DFT results

With rev-vdW-DF2//r²SCAN+rVV10, we obtain for the reaction Ru(EtCp)2 → C14H17Ru* + H* (by C-H scission, on the surface's metal atoms; Ru(EtCp)2 = bis(ethylcyclopentadienyl)ruthenium) at a full inhibitor layer of octylphosphonic acid (bound by OctPO3H2 → PC8H18O3* + ½ H2; 5.0 per nm²) on clean TiN(100) (supercell area of 1.78 nm²) (remark: not checked against measurements; from a constrained structure, not a true saddle) an E_TS relative to the separated reactants of 3.21 eV and a transition-state destabilization by the inhibitor (positive if raised), inhibited minus uninhibited surface at their respective best sites of 2.72 eV.
With rev-vdW-DF2//r²SCAN+rVV10, we obtain for tetrakis(dimethylamido)hafnium adsorbed on a full inhibitor layer of butyltrihydroxysilane (bound by Si(nBu)(OH)3 + OH* → SiC4H11O3* + H2O; 4.2 per nm²) on amorphous HfO2 with 6.7 OH per nm² (1.19 nm² cell) (remark: not checked against measurements; one patch of a glass that a learned potential made; the reference layer relaxed to a lower form) a non-dissociative adsorption energy (negative if bound) of -0.67 eV.
With r²SCAN+rVV10, we obtain for the reaction AlCl3 → AlCl2* + Cl* at a full inhibitor layer of aniline (bound by aniline → C6H6N* + ½ H2; 2.7 per nm²) on clean (110) surface of tungsten (supercell area of 1.48 nm²) (remark: the inhibitors move aside, over an unknown barrier) a reacting Al–Cl bond distance at the saddle point of 2.93 angstrom, a reacting Al–W bond distance at the saddle point of 2.91 angstrom and a reacting Cl–W bond distance at the saddle point of 3.29 angstrom.
With rev-vdW-DF2//r²SCAN+rVV10, we obtain for the reaction CCTBA → Co2(CO)5(C6H10)* + CO (CCTBA = dicobalt hexacarbonyl tert-butylacetylene) at a full inhibitor layer of (dimethylamino)trimethylsilane (bound by SiMe3(NMe2) + H* → SiC3H9* + C2H7N; 2.8 per nm²), less one molecule per cell, on OH-terminated amorphous SiO₂ (4.1 OH nm⁻²) (supercell area of 1.45 nm²) (remark: not checked against measurements; one patch of a glass that a learned potential made; the slab has a lower form) an energy of the adsorbed products relative to the separated reactants of 0.72 eV and a reaction energy from the separated reactants to the separated products of 0.84 eV.